First-principles data

clean Ir(111), Cl atom (in Cl3Mo; bonded to Mo, and to Ir of the surface; one of 2 alike) of the adsorbed product of the step MoCl4* → MoCl3* + Cl* (earlier: MoCl5 dissociates at its bond to Cl), surface coverage 0.98 nm⁻² / r2SCAN+rVV10 (remark: the product may have lower forms) / bond length d(Cl-Mo) 2.43 Å / r(Cl_ads–Ir_surf) 2.37 Å / perpendicular height above the outermost heavy atom of the adsorbate-free substrate 2.4 Å
low quartz (silicon dioxide), $\mathrm{N_{O}}$–$\mathrm{Zr_{Si}}$ pair, charge +2, spin 1/2, about C1 symmetry, nucleus: O with 1 Si at 1.63 Å and 1 Zr at 1.91 Å, 2.76 Å from the atom with the most spin / HSE06 hybrid DFT / p-projected spin magnetization within the atom's PAW sphere 0.016 electrons
a-InGaZnO (In:Ga:Zn = 1:4:1), O atom (bonded to 1 In, 1 Ga and 1 Zn; 2.42 Å from the defect) at interstitial H (charge +1; as a hydroxyl; nearest metals Ga at 2.3 Å, In at 2.8 Å, Ga at 3.0 Å, Zn at 3.1 Å and Ga at 3.2 Å) / r2SCAN meta-GGA (remark: such values missed their lab check; a learned potential made the glass; includes a lasting rearrangement of the glass) / ¹⁷O C_Q 3.42 MHz / electric field gradient asymmetry parameter 0.29
intermediate on the aqueous pathway for Ga–N bond cleavage by HF plus H$_{3}$O⁺ in the Ga(NH$_{2}$)$_{2}$(NH$_{3}$)–NHGa(NH$_{2}$)$_{2}$(NH$_{3}$) cluster representing GaN, 3 further explicit waters, etchant at 1 mol/L, its parts already together, a path on which the metal first binds the new group; at this point: with the bond whole and a new group other than water on the metal / ωB97M-V/SMD//B3LYP-D4 / Wiberg bond index (WBI) for the Ga-N bond to the departing group 0.51 / q$_{IAO}$(central Ga) 1.24 e / partial charge on the leaving nitrogen from intrinsic atomic orbital analysis -0.91 e
silicon carbide (P6$_{3}$mc, hexagonal), C-site P impurity at the basal 90° Shockley partial dislocation with Si core, 4H polytype, Burgers vector 1/3⟨1-100⟩, line along ⟨11-20⟩, glide plane (0001), core structure: glide set, with the double-period reconstruction, one defect per 12.3 Å of line / r2SCAN meta-GGA / nearest-neighbour distance of P in the bulk, charge state +1 2.15 Å / Lowdin charge of P, bulk defect in charge state +1 -0.11 e
BAs (F-43m) with C on 3.12% of the As sites (1.1×10²¹ cm⁻³), periodic array of neutral dopants, at the undoped r2SCAN lattice, no spin-orbit coupling / TASK on r2SCAN geometries (remark: the same calculation in HSE06 missed its lab check) / hole Drude effective mass 0.316 mₑ / bare plasma frequency ω$_{p}$ 2.23 eV
isolated slab with 8 metal-atom layers built from bulk P21/c Hf$_{0.5}$Zr$_{0.5}$O$_{2}$ in the (011) orientation, cations ordered in alternating Hf and Zr planes, 1 NH$_{3}$ per surface, in-plane cell area 38 Å² / r2SCAN+rVV10 (remark: not checked against measurements; sensitive to the arrangement of H) / average bond length of NH$_{2}$ bonded to 2 cations on the surface with the lower vacuum level 2.31 Å / mean Bader charge on NH$_{2}$ coordinated to 2 cations on the lower-vacuum-level side -0.60 e / avg. O bond length (O CN = 3, lower-E$_{vac}$ side) 2.11 Å / average Bader charge of O bonded to 3 cations at the surface with the lower vacuum level -1.32 e / mean bond length of OH with 1 nearest-neighbour cation at the face of lower vacuum energy 1.96 Å / average OH Bader charge on the termination with the lower vacuum level (species bound to 1 cation) -0.66 e
an N vacancy with added H near the interface of Si3N4 on the polar faces of GaN, 1.4 Å into the GaN from interface 1, the Ga face, (0001), of GaN against Si3N4 / HSE06 hybrid DFT (remark: one site in one model; the passivant doesn't stay bonded at the defect; its depth differs with its charge; not checked against measurements) / binding energy of H relative to a free H atom (positive if bound), charge state +3 before and after binding 3.58 eV / binding energy of H relative to a free H atom (positive if bound), charge state +2 before and after binding 4.11 eV / E$_{bind}$(H) (relative to the isolated atom, ε$_{F}$ at the VBM of GaN, positive if exothermic) 3.81 eV / energy cost of removing the bound H as a free atom with E$_{F}$ at mid-gap of GaN 2.87 eV
[Sc(NO$_{3}$)(OH)(H$_{2}$O)$_{4}$]+ in aqueous media, distorted pentagonal bipyramidal, singlet, ligand bound by 2 O; ligand, in any protonation state: nitrate / B3LYP-D4/C-PCM with no outer waters / bond distance R(Sc–O) to the ligand 2.297 Å / Sc–O$_{OH}$ distance 1.913 Å / minimum Sc–O(H2O) bond distance 2.205 Å / longest Sc–O(H2O) bond 2.240 Å
clean GaN(10$\bar{1}$0), C atom (bonded to 3 H and N; one of 2 alike) of intact adsorbed HNMe2, surface coverage 1.01 nm⁻² / r2SCAN+rVV10 / bond length d(C-H) 1.09 Å / bond length d(C-N) 1.47 Å / perpendicular height above the outermost heavy atom of the adsorbate-free substrate 2.5 Å
alpha-germanium, $\mathrm{In_{Ge}}$–$\mathrm{S_{Ge}}$ pair, ground-state configuration in each charge state / HSE06 hybrid DFT / lowest diagonal component of the elastic dipole tensor in its principal axes, for charge state +1 and a Fermi level at the valence band edge (positive if it swells the crystal) 4.2 eV / middle eigenvalue of the elastic dipole tensor, charge state +1, E$_{F}$ at the valence band maximum (positive for lattice expansion) 5.4 eV / P$_{1}$ in the +1 charge state for E$_{F}$ = E$_{v}$ (elastic dipole principal values ordered P$_{1}$ ≥ P$_{2}$ ≥ P$_{3}$, positive for dilatation of the crystal) 5.4 eV
interstitial Ga in amorphous Al$_{3}$O$_{3}$N, averaged over the lowest-energy site in each cell / PBEsol on r2SCAN geometries (remark: not checked against measurements; a learned potential made the glass; charge or spin leaves the guest in some cells) / (0/+1) charge transition level above the VBM 3.03 eV